HSE06-D3(BJ)//r2SCAN+rVV10 predicts that the etch step (*Si)2(*SiCl)SnCl + HCl(g) → (*Si)(*SiCl)SnCl2 + *SiH (HCl breaking the Sn-Si back bond; Sn in place of the reacting Si atom) on Cl-Si(100) surface (2×1, 1 Cl on each dimer atom) (simulation cell of 1.18 nm²) (remark: not checked against measurements) has an energy change on adsorption of the intact reactant (negative if bound) of -0.20 eV and an E<sub>rxn</sub> (product minus isolated reactants) of 0.31 eV.

r²SCAN gives an In atom (with a share of the trapped electrons; neighbours O at 2.16, 2.16, 2.32 and 2.52 Å; nearest metal Ga at 2.70 Å; 1.8 Å from the defect) at an O vacancy (charge 0; the missing O was bonded to 2 In and 1 Ga; nearest metals Ga at 1.6 Å, In at 1.8 Å, In at 2.4 Å, Ga at 3.4 Å and In at 3.6 Å) in low-density amorphous InGaZnO<sub>4</sub> (4.75 g/cm³) (remark: such values missed their lab check, which had only other elements; a learned potential made the glass) a ¹¹⁵In quadrupolar coupling constant C_Q of 232 MHz and an asymmetry parameter η of the electric field gradient tensor of 0.31.

ωB97M-V/SMD//B3LYP-D4 gives the reaction of the OH⁻ anion with GeCl(OH)<sub>2</sub>–OGeH<sub>3</sub> (model compound for GeO<sub>2</sub>) that cleaves the Ge–O linkage in water (plus 3 explicit H2O, etchant conc. 1 M, proceeding associatively) (remark: this method missed its lab check) an electronic energy change from the isolated reactants to the product complex of -124.1 kJ mol⁻¹.

B3LYP-D4/C-PCM predicts that Si(OH)<sub>2</sub>F-H oxidation at the Si-H bond (oxidant: HO<sub>2</sub>⁻, solvent: water) (explicit solvation by 3 extra waters, 1 molar etchant, oxidation in more than one elementary step) (remark: this method missed its lab check) has a rise in G at 25 °C evaluated between the same two points as the ωB97M-V barrier of 46.7 kJ mol⁻¹.

PBE0-D3(BJ)//ωB97X-D3(BJ) predicts that the gas-phase dissociative electron attachment e⁻ + FeCpEt(CO) → FeCp(CO) + C2H5⁻ (remark: not checked against measurements; a ground state's spin is unsure) has an E<sub>th</sub> (thermochemical, 0 K) of 1.83 eV.

r2SCAN-D4//ωB97X-D3(BJ) predicts that the gas-phase silylation Cu(acac)2 + SiH4 → Cu(SiH3)(acac) + Hacac (Hacac: acetylacetone (enol), acac: acetylacetonate) (remark: not checked against measurements) has a ΔH‡(298 K) relative to separated reactants on the doublet surface of 120.7 kJ mol⁻¹.

transition-state theory on rev-vdW-DF2//r2SCAN+rVV10 predicts that the reaction H* + H* → H2(g) (recombinative desorption) at two neighbouring top atoms (Ga-H and Ga-H) on H-covered GaN(0001), strained by −3.0% in its plane (H on three top atoms in four, 0.99 nm² cell) (remark: r2SCAN+rVV10 missed its lab check on barriers) has a log10 of the rate coefficient for crossing the barrier, in s⁻¹, at 700 °C of 1.7, a log10 of the rate coefficient for crossing the barrier, in s⁻¹, at 900 °C of 3.9 and a log10 of the rate coefficient for crossing the barrier, in s⁻¹, at 1100 °C of 5.4.

ωB97M(2)//PBE0-D3(BJ) predicts that the gas-phase reaction Ir(MeCp)(chd) + H2O → Ir(OH)(chd) + MeCpH (chd: 1,3-cyclohexadiene) (remark: not checked against measurements; the saddle lies below the separated products; the barrier from the reactants' complex may be much higher) has a ΔH^‡ at 298 K for one step, referenced to isolated reactants of 169.1 kJ mol⁻¹.

r²SCAN predicts that interstitial N<sub>2</sub> in a-InGaZnO with In:Ga:Zn = 1:3:2 (0 charge state, N<sub>2</sub> molecule, neither N coordinated to a metal cation) (remark: a learned potential made the glass) has a bond length d(N-N) of 1.093 angstrom, a highest harmonic frequency from a partial Hessian of the defect atoms only of 2403 cm-1 and an average partial charge of that nitrogen from Bader analysis of -0.03 e.

r2SCAN+rVV10 gives the reaction OH* + triazole → C2H2N3* + H2O (triazole = 1,2,4-triazole) on amorphous Al<sub>2</sub>O<sub>3</sub> surface with an OH density of 7.2 nm⁻² (A = 1.11 nm² per cell) (remark: one patch of a glass that a learned potential made; other bonds change too; the slab has a lower form) a Bader charge on the reacting O atom in the transition state of -1.30 e, a Bader charge on the reacting N atom in the transition state of -0.84 e and a Bader charge on the reacting H atom in the transition state of 0.64 e.

a collision-limit estimate on ωB97M(2)//PBE0-D3(BJ) predicts that the gas-phase reaction [AlMe2Br]2 → 2 AlMe2Br (remark: not checked against measurements) has a maximum possible log10 k∞ at 200 °C, k∞ in s⁻¹ of 6.2, a maximum possible log10 k∞ at 300 °C, k∞ in s⁻¹ of 8.4 and a maximum possible log10 k∞ at 400 °C, k∞ in s⁻¹ of 9.9.

r2SCAN+rVV10 predicts that the reaction SiMe3(NMe2) → C5H14NSi* + H* (by C-H scission; SiMe3(NMe2) = (dimethylamino)trimethylsilane) on bare C54-TiSi<sub>2</sub>(001) slab (A = 1.57 nm² per cell) (remark: this method missed its lab check on barriers; includes a rearrangement of the surface; the slab has a lower form) has a transition-state energy relative to the adsorbed state of 0.96 eV.

rev-vdW-DF2//r2SCAN+rVV10 gives bis(ethylcyclopentadienyl)ruthenium adsorbed on a full inhibitor layer of acetic acid (bound by AcOH + OH* → C2H3O2* + H2O; 3.9 per nm²), less one molecule per cell, on amorphous Ta<sub>2</sub>O<sub>5</sub> surface with an OH density of 4.7 nm⁻² (A = 1.27 nm² per cell) (remark: not checked against measurements; includes a rearrangement of the surface; one patch of a glass that a learned potential made; the slab has a lower form) a molecular adsorption energy, E(surface + molecule) − E(surface) − E(molecule) of -1.23 eV.

r²SCAN predicts that one N atom replacing one O atom in amorphous In-Ga-Zn oxide (In:Ga:Zn atomic ratio 5:1:6) (nearest neighbors of the original O atom: In (2.03 Å), Zn (2.05 Å), In (2.09 Å), Zn (2.44 Å)) (remark: a learned potential made the glass; not checked against measurements, and a related check on crystals missed; a single hole may be bound too weakly; one site in one model) has a (+/0) donor level below the conduction band of 0.12 eV, a (0/-) acceptor level below the conduction band of 0.18 eV, a (+/0) donor level above the valence band of 1.00 eV and a (0/-) acceptor level above the valence band of 0.94 eV.

LAK on r2SCAN geometries predicts that an In atom (bonded to 5 O and 1 H; to 6 O without the defect; 1.93 Å from the defect) at an O vacancy holding one H (charge +1; as H on metal; the missing O was bonded to 1 In and 2 Zn; nearest metals Zn at 1.8 Å, In at 2.0 Å, Zn at 3.0 Å, Zn at 3.1 Å and Ga at 3.1 Å) in amorphous 1:1:4 indium-gallium-zinc oxide (remark: such values missed their lab check, which had only other elements; a learned potential made the glass) has a ¹¹⁵In quadrupolar coupling constant C_Q of 78 MHz.

r2SCAN+rVV10 gives the reaction B-C + HF → B-F + H-C of one molecule with one B-C bond in amorphous SiBCN with 8 at.% H (Si<sub>28</sub>B<sub>24</sub>N<sub>54</sub>C<sub>8</sub>H<sub>10</sub> model) (single site selected for low E<sub>TS</sub>, d(B–C) = 1.59 Å, attacked B bonded to 2 N + 1 C, leaving C to 3 B + 1 Si at θ = 99°, 116°, 126° from this bond) (remark: the glass is a bond-switching model; this glass's gap and easiest reactions may be those of defects) a zero-point shift in the energy of the molecular precursor state at the bond (free gas and empty glass as reference) of 0.06 eV, a zero-point energy correction to the transition-state energy relative to the free gas and the empty glass of -0.05 eV and a ΔE<sub>ZPE</sub> for the reaction (starting from the free gas and the empty glass) of 0.15 eV.

HSE06 gives Al on Si's site next to a vacancy of O in Si2N2O [Cmc21] (charge 0, spin 1/2, about C1 symmetry, nucleus: N with 3 Si at 1.71 to 1.74 Å, 1.71 Å from the atom with the most spin, the 3rd highest in isotropic coupling's size of 3 such) (remark: this charge is never the stable one) an isotropic hyperfine parameter A<sub>iso</sub> of ¹⁴N of 17.6 MHz, a nitrogen-14 anisotropic hyperfine parameter (A∥ − a)/2 of 3.74 MHz, a quadrupolar coupling constant C<sub>Q</sub> for nitrogen-14 of -2.07 MHz, a η<sub>Q</sub> of 0.21, an atomic spin population (Voronoi partitioning) of 0.071 electrons and an integrated s spin density inside the atomic PAW sphere of 0.007 electrons.

r2SCAN+rVV10 gives the reaction MoCl5 → MoCl4* + Cl* on clean W(110) (A = 1.13 nm² per cell) (remark: this method missed its lab check on barriers) a TS energy relative to separated reactants of -6.76 eV.

DD-RSH-CAM gives Rh on W's site in 2H-WS2 [P63/mmc] a closest rhodium–sulfur distance, charge state +1 of 2.28 angstrom, a magnitude of the Rh displacement from its lattice site for defect charge +1 of 0.38 angstrom, a closest rhodium–sulfur distance, charge state 0 of 2.27 angstrom, a magnitude of the Rh displacement from its lattice site for defect charge 0 of 0.49 angstrom, a closest rhodium–sulfur distance, charge state -1 of 2.28 angstrom and a magnitude of the Rh displacement from its lattice site for defect charge -1 of 0.55 angstrom.

r²SCAN gives an O atom (bonded to 2 In and 1 Ga; 3.67 Å from the defect) at interstitial H (charge +1; as a hydroxyl; nearest metals In at 2.6 Å, In at 2.8 Å, In at 2.8 Å, In at 3.0 Å and Ga at 3.1 Å) in amorphous In-Ga-Zn oxide (In:Ga:Zn = 2:1:1) (remark: such values missed their lab check; a learned potential made the glass) a nuclear quadrupole coupling constant C_Q of ¹⁷O of 4.29 MHz and an asymmetry parameter η of the electric field gradient tensor of 0.81.

PBEsol predicts that a single Pt adatom on one layer of pseudomorphic Ag on Pt(111) (remark: the same calculation in r2SCAN+rVV10 missed its lab check on metal adatoms; the added element's arrangement is assumed) has an adsorption energy referenced to the isolated gas-phase atom (negative if bound) of -4.250 eV.

r2SCAN+rVV10//rev-vdW-DF2 predicts that Co(acac)3(s) (molecular crystal, space group P21/c, Z = 4 in the primitive cell) (remark: the same calculation in rev-vdW-DF2 missed its lab check on differences between like compounds; melting and decomposition are ignored) has a log10 VP (Pa, 25 °C) of -6.4, a log10 VP (Pa, 100 °C) of -1.3, a log10 VP (Pa, 150 °C) of 1.1, a log10 VP (Pa, 200 °C) of 3.0 and a sublimation temperature T<sub>sub</sub> at a vapour pressure of 1 mmHg of 449 K.

ωB97M(2) with measured sublimation enthalpies and rev-vdW-DF2's formation energy of the solid predicts that the formation of solid WSi<sub>2</sub> from W(C<sub>6</sub>H<sub>6</sub>)<sub>2</sub>(g), 2 SiCl<sub>4</sub>(g) and 4 H<sub>2</sub>(g) with release of 2 C<sub>6</sub>H<sub>6</sub>(g) and 8 HCl(g) (remark: the same calculation in ωB97M-V missed its lab check) has a reaction enthalpy at 298 K of 3.24 eV.

r2SCAN ΔSCF on r2SCAN+rVV10 geometries gives a Si atom (in H3NSi3; bonded to H and N, and to 2 Ru of the surface; one of 2 alike) of reacted trisilylamine (split into H6NSi3 (on Ru) and 3 × H (on Ru)) on clean Ru(0001) (surface coverage 0.99 nm⁻²) (remark: its lab check passed, but had no case like this; other products may be lower) a Si 2p3/2 core-level binding energy (CLBE, Fermi-level reference, aligned to one measured peak) of 99.96 eV.

LC-ωPBE-D3(BJ)/SMD//B3LYP-D4 predicts that aqueous-phase Si–O bond scission in the SiO<sub>2</sub> model cluster Si(OSiH<sub>3</sub>)F<sub>2</sub>-OSiH<sub>3</sub> by H2O with the assistance of ethylenediamine (EDA) (associative alternative to the lowest reaction path identified, at 1 M etchant with 3 more explicit waters) (remark: this method missed its lab check) has a Gibbs free energy of activation ΔG‡ at 25 °C for the greatest climb from the reactants or any previously reached minimum of 47.7 kJ mol⁻¹.

r2SCAN-D4//PBE0-D3(BJ) predicts that the gas-phase reaction Ba(thd)2 → Ba(thd) + thd (thd: 2,2,6,6-tetramethyl-3,5-heptanedionato) (remark: not checked against measurements) has a bond dissociation enthalpy at 298 K of 466.3 kJ mol⁻¹.

HSE06 on r2SCAN geometries gives a Zn atom (bonded to 4 O; 2.70 Å from the defect) at interstitial H (charge -1; as a hydroxyl; nearest metals Zn at 2.5 Å, Zn at 2.7 Å, Zn at 2.8 Å, Ga at 2.9 Å and Ga at 3.0 Å) in gallium zinc oxide (amorphous, 1 Ga per 2 Zn) (remark: such values missed their lab check; a learned potential made the glass; it may ionize in a larger cell; metals trap two of the electrons, and in HSE06 such forms are almost never as stable as charge +1) a zinc-67 quadrupolar coupling C_Q of 13.9 MHz.

HSE06 predicts that an O vacancy holding one H in amorphous In-Zn oxide (In:Zn = 1:2) (remark: a learned potential made the glass; not checked against measurements; in r2SCAN it would probably ionise first at some sites) has a σ(E<sub>m</sub>,min) over sites, metal-bound H → OH, q = +1 of 0.47 eV and a σ of the lowest single-hop E<sub>m</sub> over sites (H transfer from metal to metal, charge +1) of 0.70 eV.

B3LYP-D4/C-PCM predicts that the aqueous cleavage of the Si-N bond of Si(NHSiH3)2F-NHSiH3 (a cluster model of silicon nitride) by HO2⁻ (keeping its O-O bond) (plus 3 explicit H2O, etchant conc. 1 M, proceeding associatively) (remark: this method missed its lab check; ωB97M-V's Si-N barriers are far below those from measured etch rates) has a rise in G at 25 °C evaluated between the same two points as the ωB97M-V barrier of 29.1 kJ mol⁻¹.

scalar-relativistic LDA predicts that an isolated pair of neutral He and S atoms (lowest electronic state found, relative to the separate atoms) (remark: not checked against measurements) has an interaction energy at a separation of 0.05 Å of 6613.5 eV, an interaction energy at a separation of 0.07 Å of 4237.9 eV, an interaction energy at a separation of 0.1 Å of 2535.4 eV, an interaction energy at a separation of 0.125 Å of 1786.8 eV, an interaction energy at a separation of 0.15 Å of 1320.1 eV and an interaction energy at a separation of 0.2 Å of 799.2 eV.

r²SCAN predicts that the F interstitial (F<sub>i</sub>) in Ti-Al compound TiAl [P4/mmm] (ground-state configuration, F adjacent to 1 Al and 4 Ti) (remark: run without spin, though r2SCAN would give the crystal moments) has a minimum F-Al distance of 1.81 angstrom, a minimum F-Ti distance of 2.17 angstrom and a d(F–nearest ideal Al site) of 1.40 angstrom.

PBEsol gives (In, P) co-doped anatase TiO<sub>2</sub> (1 In_Ti + 1 P_Ti in 8 f.u.) (lowest-energy config. found, zero-stress cell, s.g. Cm, ideal-anatase axes a ≤ b, monodomain, const. strain, 0 K) (remark: the same calculation in r2SCAN+rVV10 missed its lab check; the cell is polar, so this may be a frozen ferroelectric's response) an ε<sub>r</sub> along a between E = −1 and +1 MV/cm of 45.3, an a-axis polarisation induced by a field of 1 MV/cm of 3.93 μC cm⁻² and a volumetric energy density on charging to 1 MV cm⁻¹ along a of 1.94 J/cm³.